{"formula": "CuSe(10-12)", "sg": "P6_3mc", "xc": "DFT-r2SCAN", "surface energy [J/m²]": 0.44}
{"formula": "Ti3Mo2Au3C4", "sg": "P-3m1", "xc": "DFT-r2SCAN", "formation energy [eV per atom]": -0.51}
{"formula": "Ba2HfGeO6", "sg": "Fm-3m", "xc": "DFT-HSE06", "magnetic moment [μB per atom]": 0.00}
{"formula": "Zr3RuOs2B3(210)", "sg": "Pmma", "xc": "DFT-r2SCAN", "work function [eV]": 3.55}
{"formula": "CsTi3PbBi3", "sg": "R-3m", "xc": "r2SCAN+rVV10", "formation energy [eV per atom]": -0.36}
{"formula": "LiIrIn2(111)", "sg": "Fm-3m", "xc": "r2SCAN+rVV10", "surface energy [J/m²]": 1.11}
{"formula": "Ba5Bi2Te2", "sg": "Cmcm", "case": "neutral Te vacancy, Te-rich", "xc": "r2SCAN+rVV10", "formation energy [eV]": 3.65}
{"formula": "Ca2Ni3O8", "sg": "C2/m", "xc": "r2SCAN+U+rVV10", "volume [Å³ per atom]": 10.9}
{"formula": "CsHf2Sb2O", "sg": "P4/mmm", "xc": "DFT-r2SCAN", "remark": "the magnetic order is undecided", "magnetic moment [μB per atom]": 0.03}
{"formula": "RuO4", "sg": "C2/c", "xc": "r2SCAN+U", "bulk modulus [GPa]": 10}
{"formula": "CaNi4B4", "sg": "P42/n", "xc": "DFT-r2SCAN", "formation energy [eV per atom]": -0.35}
{"formula": "Sc3Ga5O12", "sg": "Ia-3d", "xc": "DFT-HSE06", "formation energy [eV per atom]": -2.57}